Simulation summary

TM run on Au2AgSn [P4/mmm], Pd substituting for Ag, 1 in 8 finished: average DOS within approximately ±0.4 eV of the Fermi level = 0.308 states/eV per atom
r2SCAN run on trigonal Ru2Sr3LiO9 [P-3], W substituting for Sr (W_{Sr}) (site 1 of 2), on 1 of 9 sublattice sites finished: average DOS within approximately ±0.4 eV of the Fermi level = 0.480 states/eV per atom
r2SCAN+SOC run on Pd6ZnBi [P4/mmm], neutral Zn vacancy, 32-atom cell finished: average DOS within approximately ±0.4 eV of the Fermi level = 0.712 states/eV per atom
optB86b-vdW run on monoclinic HgIn4SeTe2 [P2/m], Ga substituting for Hg (Ga_{Hg}), on 1 of 4 sublattice sites finished: average DOS within approximately ±0.4 eV of the Fermi level = 0.374 states/eV per atom